Relaxed structures from a DFT study of B on Ga's site at the threading edge (a-type) dislocation in GaN (P63mc)

They can include metastable forms and reference structures, such as a clean host or a free molecule. Learned potentials proposed many of the starting structures, and made any amorphous part.

The defect in the dipole's cell (BGa339N340), relaxed in r2SCAN:
680
Lattice="27.1054 0 -0.0001 1.511 27.6512 -0.0001 0 0 10.3674" pbc="T T T"
Ga 16.194 1.606 0.002
Ga 19.522 1.55 0.001
Ga 12.829 1.758 0.003
Ga 2.555 1.933 -0.001
Ga 9.433 1.94 0.002
Ga 17.883 4.292 0
Ga 14.596 4.382 -0.001
Ga 4.121 4.734 0.001
Ga 7.871 4.748 0.003
Ga 19.522 7.018 0
Ga 16.336 7.078 0
Ga 17.974 9.815 0.004
Ga 21.072 9.781 0.001
Ga 24.161 9.86 0
Ga 14.913 9.951 0.005
Ga 11.896 10.131 0.004
Ga 19.518 12.557 0.005
Ga 22.574 12.581 -0.001
Ga 16.501 12.707 0.007
Ga 13.502 12.9 0.006
Ga 10.527 13.124 0.004
Ga 7.513 13.287 0
Ga 18.062 15.447 0.007
Ga 15.081 15.669 0.011
Ga 12.082 15.864 0.009
Ga 9.046 16.015 0.005
Ga 5.966 16.057 0.001
Ga 16.739 18.424 0.015
Ga 13.708 18.605 0.014
Ga 10.627 18.746 0.008
Ga 4.371 18.796 0
Ga 7.505 18.815 0.004
Ga 15.602 21.281 0.012
Ga 12.353 21.443 0.008
Ga 9.122 21.539 0.004
Ga 5.89 21.556 0
Ga 21.039 23.689 0.003
Ga 17.55 23.863 0.014
Ga 14.157 24.066 0.008
Ga 10.816 24.221 0.004
Ga 7.509 24.281 0.001
Ga 19.352 26.482 0.003
Ga 22.72 26.491 0
Ga 15.955 26.642 0.008
Ga 26.139 26.664 0
Ga 2.441 26.84 -0.001
Ga 12.563 26.829 0.005
Ga 5.836 26.99 -0.001
Ga 9.181 26.986 0.001
Ga 19.662 18.159 0.058
Ga 18.929 21.062 0.09
N 17.978 9.827 1.95
N 21.075 9.791 1.946
N 24.165 9.872 1.943
N 11.879 10.146 1.949
N 27.207 10.062 1.941
N 3.033 10.379 1.923
N 8.943 10.417 1.927
N 5.988 10.651 1.901
N 19.524 12.582 1.941
N 22.562 12.608 1.934
N 16.511 12.73 1.949
N 25.573 12.789 1.934
N 1.431 13.073 1.934
N 10.533 13.137 1.943
N 4.435 13.296 1.929
N 7.525 13.315 1.932
N 21.015 15.345 1.918
N 18.068 15.487 1.941
N 24.006 15.497 1.922
N 26.964 15.79 1.932
N 2.879 15.994 1.936
N 9.057 16.033 1.944
N 5.966 16.07 1.94
N 22.45 18.166 1.88
N 16.69 18.434 1.947
N 25.341 18.504 1.921
N 1.269 18.697 1.936
N 4.375 18.802 1.943
N 7.508 18.821 1.948
N 23.358 21.152 1.92
N 26.533 21.332 1.942
N 2.66 21.479 1.949
N 19.52 1.526 1.966
N 16.198 1.579 1.968
N 22.856 1.573 1.965
N 12.832 1.73 1.969
N 26.249 1.725 1.964
N 2.56 1.908 1.967
N 9.43 1.917 1.97
N 5.998 2.083 1.975
N 17.882 4.278 1.962
N 21.163 4.266 1.961
N 24.471 4.337 1.96
N 14.591 4.368 1.964
N 0.729 4.496 1.963
N 11.25 4.528 1.967
N 4.168 4.706 1.973
N 7.823 4.721 1.975
N 19.524 7.015 1.956
N 22.731 7.037 1.954
N 16.324 7.078 1.958
N 13.124 7.214 1.959
N 25.952 7.151 1.954
N 2.091 7.364 1.952
N 9.896 7.409 1.956
N 5.211 7.796 1.952
N 6.781 7.805 1.953
N 14.91 9.965 1.952
N 13.509 12.919 1.95
N 15.085 15.688 1.954
N 12.089 15.881 1.95
N 19.586 18.35 2.016
N 13.691 18.62 1.956
N 10.625 18.757 1.952
N 15.558 21.276 1.964
N 12.341 21.439 1.961
N 5.894 21.548 1.954
N 9.121 21.533 1.958
N 21.043 23.618 1.981
N 17.569 23.794 1.982
N 24.551 23.891 1.961
N 14.159 24.041 1.971
N 27.949 24.075 1.957
N 4.196 24.219 1.959
N 10.819 24.202 1.966
N 7.51 24.264 1.962
N 19.357 26.443 1.974
N 22.712 26.453 1.971
N 15.967 26.601 1.973
N 26.138 26.633 1.964
N 2.441 26.81 1.963
N 12.568 26.801 1.969
N 5.832 26.963 1.967
N 9.186 26.961 1.969
N 18.846 20.91 2.071
Ga 21.908 19.985 2.397
Ga 17.852 0.66 2.594
Ga 21.192 0.666 2.592
Ga 14.487 0.801 2.596
Ga 24.584 0.821 2.592
Ga 0.887 0.998 2.593
Ga 11.094 0.992 2.597
Ga 4.309 1.167 2.591
Ga 7.686 1.167 2.593
Ga 16.22 3.431 2.594
Ga 19.52 3.377 2.593
Ga 22.83 3.422 2.591
Ga 12.889 3.577 2.595
Ga 26.184 3.565 2.592
Ga 2.482 3.75 2.596
Ga 9.505 3.762 2.598
Ga 5.997 3.963 2.598
Ga 17.909 6.123 2.594
Ga 21.134 6.11 2.593
Ga 14.689 6.215 2.594
Ga 24.372 6.18 2.591
Ga 0.526 6.335 2.59
Ga 11.454 6.373 2.593
Ga 3.817 6.531 2.592
Ga 8.177 6.55 2.595
Ga 16.403 8.922 2.598
Ga 19.519 8.855 2.596
Ga 22.647 8.877 2.594
Ga 25.752 8.989 2.593
Ga 13.328 9.06 2.599
Ga 1.696 9.191 2.595
Ga 10.293 9.244 2.599
Ga 4.609 9.554 2.589
Ga 7.377 9.569 2.59
Ga 21.054 11.622 2.594
Ga 17.981 11.661 2.599
Ga 24.121 11.707 2.589
Ga 14.952 11.812 2.599
Ga 27.143 11.906 2.588
Ga 11.947 11.998 2.597
Ga 3.002 12.201 2.589
Ga 8.972 12.24 2.594
Ga 5.985 12.407 2.591
Ga 19.511 14.4 2.597
Ga 22.555 14.43 2.583
Ga 16.517 14.569 2.599
Ga 25.566 14.624 2.582
Ga 13.527 14.766 2.599
Ga 1.427 14.905 2.586
Ga 10.529 14.97 2.596
Ga 4.44 15.101 2.592
Ga 7.504 15.121 2.595
Ga 21.015 17.148 2.575
Ga 18.085 17.309 2.604
Ga 23.973 17.323 2.568
Ga 15.135 17.53 2.605
Ga 26.914 17.627 2.581
Ga 12.118 17.719 2.599
Ga 2.848 17.817 2.588
Ga 5.946 17.892 2.592
Ga 9.052 17.857 2.596
B 19.88 19.832 2.557
Ga 17.06 20.229 2.603
Ga 25.002 20.312 2.565
Ga 13.894 20.448 2.595
Ga 28.191 20.519 2.578
Ga 4.296 20.629 2.586
Ga 7.504 20.65 2.591
Ga 10.705 20.586 2.594
Ga 19.234 22.806 2.615
Ga 22.899 22.926 2.581
Ga 15.787 23.094 2.601
Ga 26.307 23.15 2.579
Ga 2.556 23.308 2.585
Ga 12.446 23.271 2.595
Ga 5.864 23.381 2.589
Ga 9.149 23.368 2.592
Ga 21.033 25.528 2.592
Ga 17.628 25.66 2.595
Ga 24.47 25.724 2.589
Ga 14.221 25.878 2.597
Ga 27.882 25.907 2.589
Ga 10.845 26.044 2.594
Ga 4.166 26.059 2.59
Ga 7.509 26.107 2.591
N 20.159 19.836 4.286
N 21.746 19.872 4.442
N 17.913 6.127 4.548
N 21.127 6.115 4.546
N 14.712 6.214 4.548
N 24.347 6.184 4.544
N 0.445 6.325 4.54
N 11.537 6.36 4.545
N 3.56 6.49 4.521
N 8.438 6.508 4.524
N 19.515 8.847 4.541
N 16.404 8.908 4.542
N 22.641 8.868 4.537
N 13.343 9.042 4.541
N 25.737 8.975 4.534
N 1.658 9.17 4.53
N 10.334 9.22 4.536
N 4.537 9.539 4.502
N 7.453 9.554 4.504
N 17.967 11.637 4.537
N 21.052 11.602 4.533
N 24.133 11.683 4.528
N 14.94 11.787 4.541
N 27.15 11.888 4.529
N 11.942 11.977 4.541
N 2.999 12.195 4.521
N 8.977 12.233 4.527
N 5.986 12.372 4.512
N 19.493 14.358 4.528
N 22.574 14.384 4.515
N 16.494 14.533 4.538
N 25.577 14.608 4.52
N 13.516 14.746 4.544
N 1.435 14.893 4.526
N 10.521 14.957 4.538
N 4.447 15.084 4.526
N 7.497 15.104 4.53
N 21.015 17.023 4.484
N 18.063 17.245 4.525
N 23.962 17.304 4.498
N 26.903 17.616 4.524
N 12.118 17.708 4.546
N 2.845 17.809 4.532
N 9.047 17.848 4.541
N 5.943 17.886 4.537
N 24.901 20.308 4.524
N 28.16 20.523 4.537
N 4.286 20.635 4.543
N 7.501 20.655 4.547
N 26.29 23.17 4.547
N 2.55 23.329 4.549
N 17.849 0.688 4.561
N 21.196 0.694 4.559
N 14.48 0.836 4.56
N 24.584 0.851 4.555
N 0.886 1.028 4.557
N 11.093 1.02 4.561
N 4.314 1.202 4.562
N 7.68 1.2 4.564
N 16.22 3.448 4.556
N 19.52 3.394 4.554
N 22.828 3.442 4.553
N 12.895 3.594 4.556
N 26.176 3.585 4.552
N 2.469 3.765 4.56
N 9.518 3.775 4.563
N 5.997 4.023 4.574
N 15.142 17.516 4.551
N 17.114 20.238 4.558
N 13.909 20.449 4.556
N 10.706 20.588 4.551
N 19.223 22.915 4.577
N 22.852 22.963 4.554
N 15.794 23.12 4.57
N 12.447 23.289 4.56
N 5.862 23.399 4.551
N 9.148 23.383 4.555
N 21.033 25.569 4.569
N 17.615 25.716 4.563
N 24.466 25.752 4.556
N 14.217 25.909 4.562
N 27.88 25.937 4.553
N 4.169 26.088 4.555
N 7.508 26.13 4.557
N 10.84 26.072 4.56
Ga 4.884 7.715 5.086
Ga 7.111 7.728 5.088
Ga 19.624 18.116 5.143
Ga 22.384 18.142 5.148
Ga 18.838 21.076 5.138
Ga 23.161 21.127 5.137
Ga 16.193 1.606 5.185
Ga 19.521 1.55 5.184
Ga 22.859 1.602 5.182
Ga 12.829 1.759 5.186
Ga 26.247 1.753 5.182
Ga 2.555 1.933 5.183
Ga 9.433 1.94 5.185
Ga 5.998 2.117 5.181
Ga 17.883 4.292 5.183
Ga 21.162 4.281 5.182
Ga 14.596 4.382 5.182
Ga 24.464 4.355 5.18
Ga 0.709 4.51 5.177
Ga 11.269 4.539 5.18
Ga 4.121 4.734 5.184
Ga 7.87 4.748 5.186
Ga 19.522 7.017 5.183
Ga 22.718 7.04 5.181
Ga 16.335 7.077 5.184
Ga 13.169 7.209 5.182
Ga 25.908 7.151 5.178
Ga 1.944 7.354 5.178
Ga 10.045 7.397 5.182
Ga 17.974 9.813 5.188
Ga 21.072 9.78 5.185
Ga 14.912 9.948 5.188
Ga 24.161 9.86 5.183
Ga 11.896 10.13 5.188
Ga 27.191 10.052 5.181
Ga 3.01 10.378 5.177
Ga 8.968 10.414 5.181
Ga 5.989 10.575 5.168
Ga 19.517 12.553 5.189
Ga 22.574 12.579 5.181
Ga 16.496 12.701 5.189
Ga 25.581 12.776 5.177
Ga 13.501 12.898 5.189
Ga 1.438 13.063 5.178
Ga 10.526 13.124 5.187
Ga 4.448 13.268 5.181
Ga 7.512 13.287 5.184
Ga 21.029 15.273 5.185
Ga 18.049 15.432 5.196
Ga 24.005 15.484 5.169
Ga 15.077 15.666 5.194
Ga 26.969 15.775 5.175
Ga 12.079 15.864 5.192
Ga 2.887 15.977 5.181
Ga 9.044 16.015 5.189
Ga 5.964 16.057 5.184
Ga 16.722 18.416 5.212
Ga 25.305 18.485 5.169
Ga 13.698 18.606 5.197
Ga 1.255 18.686 5.178
Ga 10.622 18.747 5.192
Ga 4.368 18.796 5.183
Ga 7.503 18.815 5.187
Ga 15.578 21.279 5.197
Ga 26.475 21.331 5.167
Ga 12.344 21.444 5.19
Ga 2.641 21.487 5.177
Ga 9.119 21.539 5.187
Ga 5.887 21.556 5.183
Ga 21.031 23.69 5.196
Ga 17.545 23.875 5.2
Ga 24.539 23.91 5.183
Ga 14.154 24.068 5.192
Ga 27.942 24.097 5.179
Ga 4.194 24.24 5.181
Ga 10.814 24.222 5.188
Ga 7.507 24.281 5.184
Ga 19.35 26.483 5.186
Ga 22.719 26.49 5.182
Ga 15.954 26.645 5.188
Ga 26.137 26.663 5.183
Ga 2.44 26.84 5.182
Ga 12.562 26.83 5.188
Ga 5.835 26.99 5.183
Ga 9.18 26.987 5.185
N 19.522 1.53 7.149
N 22.857 1.575 7.148
N 26.25 1.727 7.147
N 17.883 4.279 7.146
N 21.164 4.266 7.144
N 24.472 4.337 7.144
N 14.59 4.37 7.148
N 0.73 4.496 7.147
N 19.524 7.014 7.139
N 22.732 7.036 7.137
N 16.324 7.077 7.141
N 25.953 7.149 7.137
N 13.123 7.213 7.143
N 2.091 7.363 7.135
N 9.895 7.41 7.14
N 5.211 7.796 7.135
N 6.78 7.805 7.137
N 17.977 9.823 7.133
N 21.075 9.787 7.13
N 24.167 9.867 7.126
N 14.907 9.96 7.136
N 11.878 10.146 7.133
N 27.208 10.059 7.124
N 3.034 10.379 7.106
N 8.943 10.417 7.111
N 5.988 10.65 7.085
N 19.524 12.572 7.124
N 22.568 12.594 7.117
N 16.504 12.717 7.132
N 25.577 12.783 7.117
N 13.508 12.918 7.135
N 1.432 13.071 7.117
N 10.532 13.136 7.126
N 4.436 13.295 7.112
N 7.525 13.315 7.115
N 21.031 15.312 7.106
N 18.048 15.449 7.131
N 24.016 15.48 7.102
N 15.083 15.688 7.137
N 26.968 15.788 7.116
N 12.087 15.881 7.134
N 2.882 15.993 7.12
N 9.056 16.032 7.128
N 5.967 16.07 7.124
N 19.572 18.135 7.06
N 22.478 18.137 7.067
N 25.357 18.504 7.106
N 13.687 18.622 7.139
N 1.278 18.698 7.119
N 4.378 18.802 7.127
N 7.508 18.821 7.132
N 10.623 18.757 7.136
N 18.597 21.145 7.082
N 23.456 21.178 7.073
N 26.571 21.343 7.119
N 12.323 21.443 7.144
N 2.672 21.483 7.131
N 5.896 21.549 7.137
N 9.117 21.535 7.141
N 24.555 23.9 7.146
N 27.953 24.08 7.14
N 4.197 24.221 7.143
N 10.814 24.205 7.149
N 7.509 24.265 7.146
N 26.14 26.636 7.147
N 2.442 26.812 7.146
N 16.196 1.584 7.152
N 12.826 1.738 7.152
N 2.561 1.909 7.151
N 9.428 1.919 7.154
N 5.998 2.083 7.159
N 11.248 4.531 7.151
N 4.169 4.706 7.156
N 7.822 4.722 7.159
N 16.695 18.445 7.151
N 15.504 21.294 7.151
N 21.03 23.634 7.172
N 17.528 23.87 7.167
N 14.146 24.054 7.153
N 19.354 26.456 7.158
N 22.713 26.459 7.154
N 15.952 26.625 7.155
N 12.563 26.807 7.152
N 5.833 26.964 7.15
N 9.185 26.963 7.153
Ga 24.004 17.297 7.747
Ga 19.921 19.946 7.671
Ga 22.147 19.957 7.656
Ga 25.069 20.319 7.75
Ga 17.853 0.668 7.778
Ga 21.193 0.67 7.775
Ga 14.48 0.816 7.78
Ga 24.585 0.823 7.775
Ga 0.888 0.999 7.776
Ga 11.092 0.997 7.78
Ga 4.309 1.168 7.775
Ga 7.685 1.168 7.777
Ga 16.22 3.435 7.778
Ga 19.521 3.38 7.777
Ga 22.83 3.423 7.775
Ga 12.887 3.582 7.779
Ga 26.185 3.566 7.775
Ga 2.483 3.75 7.78
Ga 9.504 3.764 7.782
Ga 5.997 3.963 7.782
Ga 17.909 6.124 7.778
Ga 21.135 6.11 7.776
Ga 14.688 6.216 7.778
Ga 24.372 6.179 7.775
Ga 0.527 6.334 7.773
Ga 11.452 6.374 7.777
Ga 3.818 6.531 7.775
Ga 8.176 6.551 7.778
Ga 16.402 8.92 7.782
Ga 19.519 8.853 7.78
Ga 22.648 8.874 7.777
Ga 25.754 8.986 7.777
Ga 13.326 9.059 7.783
Ga 1.698 9.19 7.778
Ga 10.292 9.245 7.783
Ga 4.609 9.554 7.773
Ga 7.377 9.569 7.774
Ga 21.055 11.617 7.777
Ga 17.979 11.656 7.782
Ga 24.126 11.7 7.774
Ga 14.947 11.805 7.783
Ga 27.147 11.902 7.772
Ga 11.946 11.998 7.78
Ga 3.004 12.2 7.773
Ga 8.972 12.24 7.778
Ga 5.986 12.407 7.775
Ga 19.511 14.388 7.78
Ga 22.568 14.411 7.769
Ga 16.502 14.55 7.786
Ga 25.575 14.614 7.765
Ga 13.524 14.767 7.782
Ga 1.432 14.903 7.77
Ga 10.528 14.969 7.78
Ga 4.442 15.1 7.775
Ga 7.504 15.12 7.779
Ga 21.024 17.113 7.753
Ga 18.075 17.269 7.789
Ga 15.132 17.532 7.788
Ga 26.928 17.624 7.764
Ga 12.116 17.719 7.783
Ga 2.854 17.816 7.772
Ga 5.948 17.892 7.776
Ga 9.051 17.856 7.78
Ga 17.004 20.269 7.793
Ga 13.868 20.451 7.783
Ga 28.212 20.521 7.763
Ga 4.302 20.629 7.77
Ga 7.504 20.65 7.775
Ga 10.696 20.587 7.779
Ga 19.169 22.884 7.788
Ga 22.905 22.929 7.761
Ga 15.772 23.113 7.78
Ga 26.314 23.156 7.761
Ga 2.559 23.31 7.768
Ga 12.44 23.274 7.778
Ga 5.864 23.382 7.773
Ga 9.148 23.369 7.776
Ga 21.033 25.539 7.775
Ga 17.61 25.704 7.784
Ga 24.472 25.73 7.772
Ga 14.215 25.888 7.781
Ga 27.884 25.911 7.772
Ga 10.843 26.047 7.778
Ga 4.167 26.06 7.773
Ga 7.508 26.108 7.775
N 17.849 0.688 9.746
N 21.196 0.695 9.743
N 14.48 0.835 9.746
N 24.584 0.851 9.739
N 0.886 1.028 9.741
N 11.093 1.02 9.745
N 4.314 1.202 9.746
N 7.68 1.199 9.748
N 16.221 3.448 9.74
N 19.52 3.394 9.738
N 22.828 3.442 9.737
N 12.895 3.594 9.741
N 26.176 3.585 9.736
N 2.469 3.765 9.744
N 9.518 3.775 9.747
N 17.913 6.127 9.732
N 21.127 6.115 9.73
N 14.713 6.215 9.732
N 24.347 6.184 9.728
N 0.446 6.325 9.724
N 11.538 6.36 9.729
N 3.561 6.49 9.705
N 8.439 6.508 9.708
N 19.515 8.847 9.724
N 16.405 8.909 9.726
N 22.641 8.868 9.721
N 13.344 9.043 9.726
N 25.737 8.974 9.718
N 1.659 9.169 9.714
N 10.334 9.221 9.72
N 4.537 9.539 9.685
N 7.453 9.554 9.688
N 17.969 11.64 9.722
N 21.053 11.603 9.717
N 24.133 11.683 9.713
N 14.943 11.79 9.726
N 27.152 11.886 9.713
N 11.944 11.978 9.725
N 3 12.194 9.705
N 8.979 12.233 9.711
N 5.987 12.371 9.696
N 19.498 14.361 9.71
N 22.578 14.386 9.702
N 16.503 14.543 9.726
N 25.583 14.603 9.704
N 13.52 14.749 9.728
N 1.439 14.892 9.709
N 10.524 14.958 9.722
N 4.449 15.084 9.71
N 7.499 15.104 9.714
N 21.012 17.042 9.681
N 18.117 17.277 9.73
N 23.986 17.291 9.676
N 15.157 17.519 9.731
N 26.913 17.615 9.707
N 12.125 17.708 9.731
N 2.85 17.808 9.716
N 9.05 17.848 9.725
N 5.946 17.886 9.72
N 20.274 19.867 9.698
N 21.831 19.873 9.697
N 24.925 20.311 9.71
N 13.924 20.449 9.745
N 28.168 20.523 9.723
N 4.289 20.635 9.727
N 10.712 20.589 9.737
N 7.504 20.655 9.731
N 22.862 22.96 9.732
N 26.295 23.171 9.73
N 2.552 23.329 9.732
N 12.449 23.288 9.744
N 5.863 23.399 9.735
N 9.149 23.383 9.738
N 24.467 25.755 9.74
N 14.218 25.908 9.747
N 27.881 25.938 9.737
N 4.17 26.089 9.739
N 7.508 26.13 9.741
N 10.84 26.071 9.745
N 5.998 4.023 9.758
N 17.177 20.26 9.764
N 19.224 22.893 9.778
N 15.796 23.122 9.75
N 21.034 25.569 9.752
N 17.617 25.714 9.755
Ga 4.884 7.714 10.269
Ga 7.111 7.728 10.272
Ga 22.419 18.116 10.344
Ga 22.859 1.602 10.366
Ga 26.247 1.754 10.366
Ga 5.998 2.117 10.365
Ga 21.162 4.281 10.366
Ga 24.464 4.355 10.363
Ga 0.71 4.51 10.361
Ga 11.269 4.539 10.364
Ga 22.718 7.04 10.365
Ga 13.17 7.21 10.366
Ga 25.908 7.151 10.362
Ga 1.944 7.354 10.362
Ga 10.045 7.398 10.366
Ga 27.191 10.051 10.366
Ga 3.01 10.377 10.361
Ga 8.969 10.414 10.365
Ga 5.989 10.575 10.351
Ga 25.583 12.774 10.362
Ga 1.44 13.062 10.362
Ga 4.449 13.268 10.365
Ga 21.032 15.282 10.363
Ga 24.014 15.477 10.358
Ga 26.973 15.774 10.359
Ga 2.89 15.977 10.365
Ga 25.317 18.484 10.355
Ga 1.261 18.686 10.363
Ga 23.205 21.139 10.354
Ga 26.487 21.333 10.358
Ga 2.646 21.488 10.363
Ga 24.543 23.913 10.363
Ga 27.944 24.099 10.363
Ga 4.195 24.24 10.365
